Computed values

* Pca2₁ Hf₀.₅Zr₀.₅O₂ with 6.25% Ga on cation sites, compensated by vacancies on 1.56% of O sites, (001) epitaxial film, biaxial strain of +2%, alloy modelled by one Hf₁₅Zr₁₅Ga₂O₆₃ SQS, spatially uniform switching by oxygen transit through the metal planes, via Pbcm: r2SCAN+rVV10 (remark: this method missed its lab check; real films switch at far lower fields) intrinsic coercive field for forward switching, from the steepest slope of the energy path 17.2 MV/cm, intrinsic E_c from the steepest slope of the path (backward) 15.7 MV/cm
* amorphous In-Ga-Zn-O (In:Ga:Zn = 2:1:3), In atom (bonded to 6 O; 3.78 Å from the defect) at interstitial H (charge +1; as a hydroxyl; nearest metals Ga at 2.4 Å, In at 2.6 Å, In at 2.7 Å, In at 2.8 Å and In at 3.1 Å): r²SCAN (remark: such values missed their lab check, which had only other elements; a learned potential made the glass) ¹¹⁵In quadrupolar coupling constant C_Q -222 MHz, EFG asymmetry parameter η 0.78
* loss of one Cl atom from adsorbed SiCl₂CH₃ to the surface, forming SiClCH₃* and Cl*, on Si-terminated NbSi₂(10-12): RPBE//rev-vdW-DF2 E_TS − E_IS, with the adsorbed reactant as initial state 0.32 eV
* free-standing HfO₂ slab (parent phase: monoclinic P21/c, orientation: (111), cation layers: 5), 1 O replaced by 2 F apiece on each surface per 49 Å² cell: r2SCAN+rVV10 (remark: not checked against measurements; the k-mesh can miss a band edge) two-surface average ionization energy (IE) 7.91 eV, E_vac − E_CBM averaged over both faces 3.32 eV, computed band-gap energy (counting any surface states) 4.59 eV
* amorphous SiO2 with 4.1 OH per nm², tetrakis(tert-butoxo)hafnium adsorbed on a full inhibitor layer of bis(dimethylamino)dimethylsilane (bound by SiMe2(NMe2)2 + H* → SiC4H12N* + C2H7N; 2.1 per nm²), less one molecule per cell,, 1.45 nm² cell: r2SCAN+rVV10 (remark: crowded by its periodic images; one patch of a glass that a learned potential made; the reference layer relaxed to a lower form; the slab has a lower form) closest Hf···H contact, Hf of the molecule to H of an inhibitor 3.21 angstrom, Hf height of the precursor above the pristine layer's top heavy atom 1.1 angstrom, Bader charge of the adsorbate 0.02 e
* NH on CoSi₂(110) with mixed Co/Si termination, cell cross-section 1.21 nm^2: RPBE//rev-vdW-DF2 (remark: not checked against measurements; the surface itself rearranges; a structure isn't fully relaxed; may be far too high, as forms that rebuild the surface were set aside) E_f per adsorbate at 14.8 nm⁻² (average, referenced to NH₃(g) and H₂(g)) 0.39 eV
* dissociative (e,2e) reaction of gas-phase NbO₂Cl leading to neutral NbOCl and the O⁺ ion: PBE0-D3(BJ)//ωB97X-D3(BJ) (remark: not checked against measurements) minimum energy thermochemically required for the reaction at 0 K 20.35 eV
* aqueous cleavage of the Si-H bond of Si(SiH3)(CH3)(OH)-H (a cluster model of silicon with carbon) by water, associative pathway in pure water, 3 extra explicit H2O: ωB97M-V/C-PCM//B3LYP-D4 (remark: this method missed its lab check) maximum Gibbs energy rise from the reactants or any minimum to a later transition state at 25 °C 132.6 kJ/mol, log10 of the Eyring rate constant per bond (s⁻¹) in pure water at 25 °C -10.4
* gas-phase dissociation HfCpMe2 → HfMe2 + Cp: B2GP-PLYP-D3(BJ)//ωB97X-D3(BJ) (remark: not checked against measurements; the spin-orbit correction may lower a closed shell slightly too much) BDE(0 K) 4.57 eV
* the gas-phase addition Ta((CH3)3CN)(N(CH3)2)3 + CH3OH → Ta((CH3)3CNH)(N(CH3)2)3(CH3O): ωB97M-V//ωB97X-D3(BJ) Eckart tunneling coefficient of the highest-lying transition state at 100 °C 1.3, Eckart tunneling coefficient of the highest-lying transition state at 200 °C 1.2, Eckart tunneling coefficient of the highest-lying transition state at 300 °C 1.1, Eckart tunneling coefficient of the highest-lying transition state at 400 °C 1.1
* low-density amorphous InGaZnO₄ (4.75 g/cm³), Zn atom (bonded to 3 O; 2.83 Å from the defect) at an O vacancy (charge +2; the missing O was bonded to 1 In and 2 Zn; nearest metals In at 2.3 Å, Zn at 2.5 Å, Zn at 2.8 Å, Ga at 3.2 Å and Ga at 3.4 Å): LAK on r2SCAN geometries (remark: such values missed their lab check; a learned potential made the glass; the sign means little, as η is near 1) zinc-67 quadrupolar coupling C_Q 45.4 MHz
* H₂S adsorbed on bare tetragonal SrTiO₃(001) with SrO termination, molecular adsorption, coverage 0.83 nm⁻²: r2SCAN+rVV10 (remark: the real surface's reconstruction is left out; at best metastable, as a reacted form is lower in r2SCAN+rVV10) shortest S_ads–Sr_surf bond distance 3.25 angstrom, largest change in sulfur-hydrogen bond length on adsorption 0.011 angstrom
* fcc Rh Σ9 (221)[11̄0] symmetrical tilt grain boundary with Al impurity, one solute per 0.87 nm² of boundary area: r²SCAN (remark: only its sign was checked against measurements; the host has moments that may be an artifact) ΔW_sep per solute atom (Rice-Wang), solute at the most stable site of either fracture surface, negative for embrittlement -0.29 eV, change in the Griffith work of interfacial separation due to the solute (most stable site on either fracture surface) -0.05 J/m²
* substitutional I on one Si site 4.2 Å below the Si-terminated TaSi₂(101̄2) surface: rev-vdW-DF2 Δz of I from the topmost clean-surface atoms (positive outward) -4.09 angstrom, off-center displacement of I 0.07 angstrom, shortest d(I–Ta) 2.68 angstrom, shortest d(I–Si) 2.81 angstrom, QTAIM charge of I -0.54 e, largest host-lattice atomic displacement u_max 0.30 angstrom
* isolated neutral Ru–Au diatomic system, lowest state found, referenced to the free atoms: scalar-relativistic r2SCAN (remark: not checked against measurements) interatomic potential at 1.5 Å 26.01 eV, interatomic potential at 1.6 Å 15.99 eV, interatomic potential at 1.8 Å 5.207 eV, interatomic potential at 2 Å 0.201 eV, interatomic potential at 2.2 Å -1.765 eV, interatomic potential at 2.4 Å -2.350 eV
* gas-phase reaction WOCl4 → WOCl3 + Cl: r2SCAN-D4//PBE0-D3(BJ) enthalpy of bond dissociation at 298 K 306.3 kJ/mol
* gas-phase reaction Al(NEtMe)3 + NH3 → Al(NH2)(NEtMe)2 + HNEtMe: ωB97M-V//PBE0-D3(BJ) (remark: not checked against measurements; the saddle lies below the separated products; the reactants first form a complex; the barrier from the reactants' complex may be much higher) ΔH^‡ at 298 K for one step, referenced to isolated reactants -32.3 kJ/mol, ΔG^‡ at 298 K, 1 bar for one step, referenced to isolated reactants 16 kJ/mol, ΔG^‡ at 500 K, 1 bar for one step, referenced to isolated reactants 49 kJ/mol, ΔG^‡ at 700 K, 1 bar for one step, referenced to isolated reactants 82 kJ/mol
* Co (P6₃/mmc, No. 194), freestanding nanowire (growth direction [21̄1̄0], diameter 0.87 nm), 14 atoms/cell, 300 K, I ∥ wire axis: r2SCAN on rescaled PBEsol geometries (remark: not checked against measurements) Sharvin conductance 10.8 G₀, Sharvin conductance per unit area 1.40 ×10¹⁵ S/m², (G_bal/A)/(G_bal/A)_bulk 1.32, σ/σ_bulk (same constant τ) 1.32, G↑/(G↑ + G↓) in the ballistic limit (↑ = majority spin) 46 %
* substitutional defect Sb_Mo in an unsupported 2H-MoTe₂ sheet one monolayer thick: HSE (remark: may be a broken-symmetry spin state; such sites, shapes and spins missed their lab check) net spin polarization N_↑ − N_↓ in the 0 charge state 1 Bohr magnetons, net spin polarization N_↑ − N_↓ in the -1 charge state 0.0 Bohr magnetons, net spin polarization N_↑ − N_↓ in the -2 charge state 1 Bohr magnetons
* gaseous BCl2(OEt), name: dichloro(ethoxy)borane: r2SCAN-D4//ωB97X-D3(BJ) (remark: not checked against measurements) vertical IE 10.62 eV, adiabatic ionisation energy 10.17 eV
* isolated neutral Si–Cl diatomic system, lowest-energy state found, zero impact parameter, as a function of c.m. collision energy: scalar-relativistic CCSD(T) (remark: not checked against measurements) apsis of the collision at 1000 eV 0.4222 angstrom, apsis of the collision at 3000 eV 0.2564 angstrom
* gas-phase dissociative ionization e⁻ + ZnMe(CH2SiMe3) → ZnMe⁺ + CH2SiMe3 + 2 e⁻: r2SCAN-D4//ωB97X-D3(BJ) (remark: not checked against measurements) minimum energy thermochemically required for the reaction at 0 K 10.43 eV
* dangling bond on an N atom bonded to three Ga, near the Al₂O₃–Al₀.₂₅Ga₀.₇₅N(0001) interface, 1.0 Å into the Al0.25Ga0.75N from interface 2, the N face, (000-1), of Al0.25Ga0.75N against Al2O3, total charge 0, reaction: N-H + H′2 → N-H′ + HH′: r2SCAN+rVV10 (remark: one path at one site in one model; not checked against measurements) E_a,fwd 1.91 eV, backward barrier 1.91 eV, reaction energy (negative = exothermic) 0.00 eV
* NbPdSi (Pnma, No. 62), after r2SCAN structural relaxation, unit cell with b < a < c: LAK + Boltzmann transport with a constant mean free path (remark: the same calculation in r2SCAN missed its lab check) n_H(295 K) from the magnitude of the mean Hall coefficient 2.24 ×10²² cm⁻³, Hall mobility per nanometre of carrier mean free path (T = 295 K) 1.49 cm²/(V s)